Computed values

DFT (r2SCAN) gives monoclinic KLa2NbO6 [C2/m] a mean phonon frequency (K) of 142 cm-1, a mean phonon frequency (La) of 139 cm-1, a mean phonon frequency (Nb) of 272 cm-1 and a mean phonon frequency (O) of 389 cm-1. DFT (r2SCAN) predicts that hexagonal SrAgP [P63/mmc] has a mean phonon frequency (Sr) of 110 cm-1, a mean phonon frequency (Ag) of 98 cm-1 and a mean phonon frequency (P) of 220 cm-1. DFT (r2SCAN) predicts that alpha-quartz BeF2 [P3121] has a mean phonon frequency (Be) of 711 cm-1 and a mean phonon frequency (F) of 340 cm-1. DFT (r2SCAN) gives orthorhombic TiRhAs [Pnma] a mean phonon frequency (Ti) of 205 cm-1, a mean phonon frequency (Rh) of 160 cm-1 and a mean phonon frequency (As) of 209 cm-1.